DFT results

1. orthorhombic Ni$_{3}$CoFe$_{3}$ (space group Imm2, no. 44), (100) surface, 6.2 Å thick layer: PBEsol average nearest-neighbor distance 2.383 angstrom, geometric slab thickness excluding atomic radii 4.857 angstrom, closest atom–atom distance 2.316 angstrom
2. monoclinic Al$_{3}$Ga$_{4}$As$_{7}$ (space group Cm, no. 8), neutral arsenic monovacancy (VAs) (site 4 of 7), relative to the pure elements, supercell of 28 atoms: PBEsol (remark: doubtful: it includes the strain energy of another functional's geometry) formation energy 2.67 eV
3. trigonal Al$_{2}$NP (space group P3m1, no. 156), (11-20) surface, 5.2 Å thick layer: HSE06 E$_{vac}$ − E$_{CBM}$ 3.56 eV
4. β-Sn (space group I4$_{1}$/amd, no. 141), (101) surface, 14.2 Å thick layer: PET-OMAD-S (machine-learned potential) surface energy 0.45 J/m2; vs observed: Sn (I41/amd): mean surface energy 0.685 J/m² (in Sn vapour, wire stretching)
5. HfNb3Ti2C6 (space group C2/m): PET-OMat-S (machine-learned potential) mean atomic volume 11.2 A^3/atom
6. 10H-PbI$_{2}$ (space group P3m1, no. 156), atomically thin sheet, 2L: r²SCAN+rVV10 VBM depth below vacuum 6.60 eV
7. TiO$_{2}$, slab model of the (001) surface, around 9 angstroms thick, outermost oxygen swapped out for selenium: PBEsol average nearest-neighbor distance 1.916 angstrom, thickness between the outermost atoms 9.628 angstrom, nearest-neighbour distance from a substitution site to the rest of the slab 2.399 angstrom
8. beta-TeO$_{3}$, (11-20) surface, 10.1 Å thick layer: PBE average nearest-neighbor distance 1.915 angstrom, geometric slab thickness excluding atomic radii 10.50 angstrom, closest atom–atom distance 1.798 angstrom
9. TiNiSi2 (space group Pmmn), (001) surface, 14.5 Å film: r2SCAN DOS near E$_{F}$ (about ±0.2 eV) 0.513 states/eV per atom
10. orthorhombic Ta$_{2}$AsP (space group Imm2, no. 44): SevenNet-l3i5 (machine-learned potential) shear modulus (VRH average) 88.08 GPa, isotropic Young's modulus in the Voigt–Reuss–Hill (VRH) scheme 228.1 GPa
11. monoclinic Fe$_{2}$PAsSe$_{6}$ (space group Cm, no. 8), atomically thin sheet, number of layers: 1: rev-vdW-DF2 (remark: doubtful) VBM depth below vacuum 5.26 eV
12. lonsdaleite (C) (space group P6$_{3}$/mmc, no. 194), (0001) surface, slab thickness 6.2 Å, H-passivated: HSE06@PBE calculated band gap 3.36 eV; vs observed: bulk C (phase not stated): band gap 5.5 eV (indirect)